Simulation summary

Ag5GaTe6 (C2/m) by r²SCAN+rVV10 → volume-normalized absorption cross section of a small nanosphere in water (400–700 nm) 25 μm²/μm³, volume-normalized absorption cross section of a small nanosphere in water (700–1350 nm) 6.8 μm²/μm³
monoclinic Ca₂Mg₃Ga (Cm, no. 8) by r2SCAN → volume-normalized absorption cross section of a small nanosphere in water (400–700 nm) 23 μm²/μm³, volume-normalized absorption cross section of a small nanosphere in water (700–1350 nm) 3.6 μm²/μm³
tetragonal MgPd₅Zn₄ (P4/mmm, no. 123) by r2SCAN → volume-normalized absorption cross section of a small nanosphere in water (400–700 nm) 26 μm²/μm³, volume-normalized absorption cross section of a small nanosphere in water (700–1350 nm) 4.8 μm²/μm³
tetragonal Cu₂PdAsSe₄ (I4̄, no. 82) by r2SCAN → volume-normalized absorption cross section of a small nanosphere in water (400–700 nm) 19 μm²/μm³, volume-normalized absorption cross section of a small nanosphere in water (700–1350 nm) 13 μm²/μm³
orthorhombic LaPdGa₃ (Cmcm, no. 63) by r2SCAN → volume-normalized absorption cross section of a small nanosphere in water (400–700 nm) 15 μm²/μm³, volume-normalized absorption cross section of a small nanosphere in water (700–1350 nm) 5.7 μm²/μm³
orthorhombic CaPtZn (Pnma, no. 62) by r2SCAN → volume-normalized absorption cross section of a small nanosphere in water (400–700 nm) 19 μm²/μm³, volume-normalized absorption cross section of a small nanosphere in water (700–1350 nm) 7.0 μm²/μm³
tetragonal Cu₂MnGaS₄ (I4̄2m, no. 121) by r2SCAN → volume-normalized absorption cross section of a small nanosphere in water (400–700 nm) 3.3 μm²/μm³, volume-normalized absorption cross section of a small nanosphere in water (700–1350 nm) 16 μm²/μm³
tetragonal MgMnRhCu (I4̄m2, no. 119) by r2SCAN → volume-normalized absorption cross section of a small nanosphere in water (400–700 nm) 16 μm²/μm³, volume-normalized absorption cross section of a small nanosphere in water (700–1350 nm) 4.0 μm²/μm³
monoclinic Sc₃Zn₇Ga₄ (C2/m, no. 12) by r2SCAN → volume-normalized absorption cross section of a small nanosphere in water (400–700 nm) 12 μm²/μm³, volume-normalized absorption cross section of a small nanosphere in water (700–1350 nm) 3.9 μm²/μm³
MgCuGe (I4/mmm) by r2SCAN → volume-normalized absorption cross section of a small nanosphere in water (400–700 nm) 21 μm²/μm³, volume-normalized absorption cross section of a small nanosphere in water (700–1350 nm) 5.3 μm²/μm³
Hf2Pt3Cu (P4mm) by r2SCAN → volume-normalized absorption cross section of a small nanosphere in water (400–700 nm) 9.2 μm²/μm³, volume-normalized absorption cross section of a small nanosphere in water (700–1350 nm) 8.9 μm²/μm³
RhPt4 (I4/m) by r2SCAN → volume-normalized absorption cross section of a small nanosphere in water (400–700 nm) 9.9 μm²/μm³, volume-normalized absorption cross section of a small nanosphere in water (700–1350 nm) 2.0 μm²/μm³
AuIn7 (Fm-3m) by r2SCAN → volume-normalized absorption cross section of a small nanosphere in water (400–700 nm) 4.2 μm²/μm³, volume-normalized absorption cross section of a small nanosphere in water (700–1350 nm) 1.1 μm²/μm³
tetragonal YPt₆In (P4/mmm, no. 123) by r2SCAN → volume-normalized absorption cross section of a small nanosphere in water (400–700 nm) 11 μm²/μm³, volume-normalized absorption cross section of a small nanosphere in water (700–1350 nm) 4.5 μm²/μm³
orthorhombic La₃Sb₂S (Immm, no. 71) by r²SCAN+rVV10 → volume-normalized absorption cross section of a small nanosphere in water (400–700 nm) 11 μm²/μm³, volume-normalized absorption cross section of a small nanosphere in water (700–1350 nm) 8.5 μm²/μm³
orthorhombic YSc₃As₄ (Cmmm, no. 65) by r2SCAN → volume-normalized absorption cross section of a small nanosphere in water (400–700 nm) 12 μm²/μm³, volume-normalized absorption cross section of a small nanosphere in water (700–1350 nm) 3.7 μm²/μm³
AcPdSb (P63/mmc) by r²SCAN+rVV10 → volume-normalized absorption cross section of a small nanosphere in water (400–700 nm) 14 μm²/μm³, volume-normalized absorption cross section of a small nanosphere in water (700–1350 nm) 2.0 μm²/μm³
orthorhombic CrFe₂Rh (Pmm2, no. 25) by r2SCAN → volume-normalized absorption cross section of a small nanosphere in water (400–700 nm) 11 μm²/μm³, volume-normalized absorption cross section of a small nanosphere in water (700–1350 nm) 3.6 μm²/μm³
orthorhombic ZrPdP (Pnma, no. 62) by r2SCAN → volume-normalized absorption cross section of a small nanosphere in water (400–700 nm) 12 μm²/μm³, volume-normalized absorption cross section of a small nanosphere in water (700–1350 nm) 5.1 μm²/μm³
CsCl-type AgF by r2SCAN → volume-normalized absorption cross section of a small nanosphere in water (400–700 nm) 5.9 μm²/μm³, volume-normalized absorption cross section of a small nanosphere in water (700–1350 nm) 1.7 μm²/μm³
Ag by r2SCAN → volume-normalized absorption cross section of a small nanosphere in water (400–700 nm) 69 μm²/μm³, volume-normalized absorption cross section of a small nanosphere in water (700–1350 nm) 0.37 μm²/μm³
Ta13Mo3 (Amm2) by r2SCAN → volume-normalized absorption cross section of a small nanosphere in water (400–700 nm) 14 μm²/μm³, volume-normalized absorption cross section of a small nanosphere in water (700–1350 nm) 5.5 μm²/μm³
monoclinic Sc₃Pd₂Si₄ (C2/m, no. 12) by r2SCAN → volume-normalized absorption cross section of a small nanosphere in water (400–700 nm) 16 μm²/μm³, volume-normalized absorption cross section of a small nanosphere in water (700–1350 nm) 5.4 μm²/μm³
orthorhombic YTa₂N₄ (Cmcm, no. 63) by r2SCAN → volume-normalized absorption cross section of a small nanosphere in water (400–700 nm) 8.0 μm²/μm³, volume-normalized absorption cross section of a small nanosphere in water (700–1350 nm) 8.0 μm²/μm³